r2SCAN meta-GGA gives Ti6CN2 in P42/mnm, no. 136 a ΔE_f of -1.23 eV atom⁻¹.